Simulation summary

Ir(111), with a quarter layer of O in fcc hollows (2×2), surface Ir atom (bonded to 9 Ir, and to 2 C of the adsorbate; 1.0 Å below the adsorbate-free surface's top heavy atom) beside intact adsorbed pyrrole, coverage 0.98 per nm² by r2SCAN ΔSCF on r2SCAN+rVV10 geometries (remark: its lab check passed, but had no case like this; a bond of the surface opens) => Ir 4f7/2 XPS peak position on a Fermi-referenced binding-energy scale calibrated with one measured line 60.52 eV, ΔBE(Ir 4f7/2) vs. the substrate peak -0.29 eV, initial-state component of the Ir 4f7/2 binding energy shift with respect to the substrate line -0.49 eV, final-state contribution to the Ir 4f7/2 core-level shift relative to the substrate peak 0.20 eV